First-principles data

When Nb$_{6}$GaSn in Pm$\bar{3}$, #200 is calculated with DFT-LDA, the DOS within ~0.2 eV of E$_{F}$ is 1.547 states/eV per atom. When Ti$_{4}$AlCN$_{2}$ in P$\bar{6}$m2, #187 is calculated with mBEEF, the DOS within ~0.2 eV of E$_{F}$ is 0.392 states/eV per atom. We ran DFT (PBEsol) on IrPtSi$_{2}$ in Pmc2$_{1}$, #26 and found that its DOS within ~0.2 eV of E$_{F}$ is 0.143 states/eV per atom, its Hill shear modulus is 102.6 GPa, its polycrystalline Young's modulus (Hill) is 266.2 GPa, its isotropic Poisson ratio (VRH) is 0.296, its longitudinal wave speed c$_{L}$ in a polycrystal is 5.283 km s⁻¹ and its polycrystalline transverse sound velocity is 2.841 km s⁻¹. We ran HSE06 hybrid DFT on Mn$_{4}$Pt$_{2}$LiCu in C222, #21 and found that its DOS within ~0.2 eV of E$_{F}$ is 0.334 states/eV per atom, its spin polarization near E$_{F}$ is -4.95 % and its largest on-site spin moment is 4.455 μ_B.